DFT results

## ScSnIO6 (P312), +2.4% biaxial strain in the (0001) plane, other dimensions held
HISS results
calculated direct gap E_g,dir: 2.941 eV

## trigonal GaAl2P2As (P3m1), at 0.5 GPa
DFT (LDA) results
calculated direct gap E_g,dir: 1.450 eV

## rock-salt magnesium selenide (Fm-3m)
DFT (LDA) results
calculated direct gap E_g,dir: 2.321 eV
measured: MgSe (zincblende, F-43m): band gap 4.0 eV

## tetragonal SnSi2 (I-4m2), +2% biaxial strain in the (001) plane
evGW0@r2SCAN results
calculated direct gap E_g,dir: 0.648 eV